Calculated properties

monoclinic IrSbSe (No. 14); r2SCAN; field gradient Vzz (Ir) 5.95 ×10²¹ V/m²; field gradient's asymmetry (Ir) 0.96; quadrupole coupling size (Ir) 117 MHz; highest NQR line (Ir) 67.2 MHz
tetragonal AuPdHf (No. 107); r2SCAN; field gradient Vzz (Hf) -0.32 ×10²¹ V/m²; quadrupole coupling size (Hf) 25.8 MHz; highest NQR line (Hf) 5.53 MHz
monoclinic Al8Ir2Ge (No. 12); r2SCAN; field gradient Vzz (Ir) -7.63 ×10²¹ V/m²; field gradient's asymmetry (Ir) 0.47; quadrupole coupling size (Ir) 151 MHz; highest NQR line (Ir) 78.0 MHz
orthorhombic Ga4PtY (No. 63); r2SCAN; field gradient Vzz (Pt) 8.33 ×10²¹ V/m²; field gradient's asymmetry (Pt) 0.39
hexagonal Pt3Nd7 (No. 186); r2SCAN; field gradient Vzz (Pt) 25.9 ×10²¹ V/m²; field gradient's asymmetry (Pt) 0.62
tetragonal sodium tetrafluoroaurate (NaAuF4) (No. 140); r2SCAN; field gradient Vzz (Au) -23.6 ×10²¹ V/m²; field gradient's asymmetry (Au) 0.03
tetragonal PtZrHf (No. 123); r2SCAN; field gradient Vzz (Hf) 11.9 ×10²¹ V/m²; quadrupole coupling size (Hf) 966 MHz; highest NQR line (Hf) 207 MHz
rhombohedral Ir3Mg2P (No. 166); r2SCAN; field gradient Vzz (Ir) -21.2 ×10²¹ V/m²; field gradient's asymmetry (Ir) 0.35
monoclinic Au2PtPdSr8 (No. 10); r2SCAN; field gradient Vzz (Au) -3.26 ×10²¹ V/m²; field gradient's asymmetry (Au) 0.50; quadrupole coupling size (Au) 43.1 MHz; highest NQR line (Au) 22.4 MHz
tetragonal Ir2NiFe (No. 139); r2SCAN; field gradient Vzz (Ir) 10.8 ×10²¹ V/m²; field gradient's asymmetry (Ir) 0.22; quadrupole coupling size (Ir) 213 MHz; highest NQR line (Ir) 107 MHz
rhombohedral PtSrGe2 (No. 166); r2SCAN; field gradient Vzz (Ge) 0.50 ×10²¹ V/m²; quadrupole coupling size (Ge) 2.36 MHz; highest NQR line (Ge) 0.393 MHz
HgCd5Cl12 (C2/m); r²SCAN+rVV10; field gradient Vzz (Hg) 4.28 ×10²¹ V/m²; field gradient's asymmetry (Hg) 0.02; quadrupole coupling size (Hg) 40.1 MHz; highest NQR line (Hg) 20.0 MHz
tetragonal Au2YSr (No. 123); r2SCAN; field gradient Vzz (Au) -5.02 ×10²¹ V/m²; field gradient's asymmetry (Au) 0.00; quadrupole coupling size (Au) 66.4 MHz; highest NQR line (Au) 33.2 MHz
monoclinic AlAuSe2 (No. 11); r²SCAN+rVV10; field gradient Vzz (Au) 35.6 ×10²¹ V/m²; field gradient's asymmetry (Au) 0.04; quadrupole coupling size (Au) 471 MHz; highest NQR line (Au) 235 MHz
tetragonal PtMg2Si2 (No. 127); r2SCAN; field gradient Vzz (Si) -1.47 ×10²¹ V/m²
La3NiRh6Pt2 (R-3m); r2SCAN; field gradient Vzz (Pt) -14.0 ×10²¹ V/m²; field gradient's asymmetry (Pt) 0.00
Ba5Pt2 (C2/c); r2SCAN; field gradient Vzz (Pt) -13.3 ×10²¹ V/m²; field gradient's asymmetry (Pt) 0.77
tetragonal In6Pt4Y (No. 121); r2SCAN; field gradient Vzz (Pt) 11.1 ×10²¹ V/m²; field gradient's asymmetry (Pt) 0.61
hexagonal PtRhLa (No. 187); r2SCAN; field gradient Vzz (Pt) 10.1 ×10²¹ V/m²; field gradient's asymmetry (Pt) 0.00
tetragonal AlAuMn (No. 123); r2SCAN; field gradient Vzz (Au) -3.84 ×10²¹ V/m²; field gradient's asymmetry (Au) 0.00; quadrupole coupling size (Au) 50.7 MHz; highest NQR line (Au) 25.4 MHz
tetragonal PaHg2Cl5 (No. 139); r²SCAN+rVV10; field gradient Vzz (Hg) -38.5 ×10²¹ V/m²; field gradient's asymmetry (Hg) 0.00; quadrupole coupling size (Hg) 360 MHz; highest NQR line (Hg) 180 MHz
AuIrSe2 (R-3m); r2SCAN; field gradient Vzz (Au) -42.6 ×10²¹ V/m²; field gradient's asymmetry (Au) 0.00; quadrupole coupling size (Au) 563 MHz; highest NQR line (Au) 282 MHz; field gradient Vzz (Ir) 14.0 ×10²¹ V/m²; field gradient's asymmetry (Ir) 0.00
cubic Ir4ZrMg3 (No. 229); r2SCAN; field gradient Vzz (Ir) 11.4 ×10²¹ V/m²
cubic CoFr2Cl6 (No. 225); r²SCAN+U+rVV10; field gradient Vzz (Fr) 1.16 ×10²¹ V/m²; field gradient's asymmetry (Fr) 0.00; field gradient Vzz (Co) 12.6 ×10²¹ V/m²; field gradient's asymmetry (Co) 0.00; quadrupole coupling size (Co) 128 MHz; highest NQR line (Co) 27.3 MHz
hexagonal EuAu3(CN)6·3H2O (No. 193); r²SCAN+rVV10; field gradient Vzz (Au) -80.2 ×10²¹ V/m²; field gradient's asymmetry (Au) 0.10; quadrupole coupling size (Au) 1061 MHz; highest NQR line (Au) 531 MHz; field gradient Vzz (C) -5.89 ×10²¹ V/m²
tetragonal IrV2Ti2 (No. 139); r2SCAN; field gradient Vzz (Ir) -19.3 ×10²¹ V/m²; field gradient's asymmetry (Ir) 0.08; quadrupole coupling size (Ir) 382 MHz; highest NQR line (Ir) 191 MHz
orthorhombic HgCa2SrF8 (No. 47); r2SCAN; field gradient Vzz (Hg) -2.79 ×10²¹ V/m²; field gradient's asymmetry (Hg) 0.62; quadrupole coupling size (Hg) 26.1 MHz; highest NQR line (Hg) 13.9 MHz
rhombohedral Pt3Co (No. 166); r2SCAN; field gradient Vzz (Co) 1.45 ×10²¹ V/m²; quadrupole coupling size (Co) 14.7 MHz; highest NQR line (Co) 3.16 MHz
orthorhombic OsZrSi (No. 62); r2SCAN; field gradient Vzz (Os) -11.6 ×10²¹ V/m²; field gradient's asymmetry (Os) 0.83
K4Rh3IrSe8 (R-3m); r2SCAN; field gradient Vzz (Ir) 7.62 ×10²¹ V/m²; field gradient's asymmetry (Ir) 0.00; quadrupole coupling size (Ir) 150 MHz; highest NQR line (Ir) 75.2 MHz
tetragonal ZnAu2Ca3 (No. 123); r2SCAN; field gradient Vzz (Au) -5.21 ×10²¹ V/m²; field gradient's asymmetry (Au) 0.00; quadrupole coupling size (Au) 68.9 MHz; highest NQR line (Au) 34.5 MHz
tetragonal Al5IrY (No. 123); r2SCAN; field gradient Vzz (Ir) 6.23 ×10²¹ V/m²; field gradient's asymmetry (Ir) 0.00; quadrupole coupling size (Ir) 123 MHz; highest NQR line (Ir) 61.5 MHz